Within DFT-PBE, a 2D sheet of Hf₂ZrSe₆ is found to have an IP of 5.5 eV. A sheet of WSSe was studied in HSE06@PBE (remark: doubtful), where its IP equals 5.2 eV. A 2D sheet of SnBiSbTe₄ (uniaxially strained in-plane by +2%, normal to a shortest lattice vector) was studied in HSE06@PBE, where its IP equals 5.2 eV. Within BLYP, a sheet of TlGaSSe (remark: doubtful) is found to have an IP of 5.1 eV. Within HSE06@PBE, a 2D sheet of AlNbAs₂Br₂ (in-plane εxx = εyy = +0.8%) (remark: doubtful) is found to have an IP of 5.6 eV. A sheet of Sb2S3 was studied in PBE0@PBE, where its IP equals 6.0 eV. Within DFT (r2SCAN), a sheet of MoSe2 is found to have an IP of 5.6 eV. Within DFT (r2SCAN), a 2D sheet of ordered Sn₀.₅Ge₀.₅Bi₂Te₄ is found to have an IP of 5.2 eV.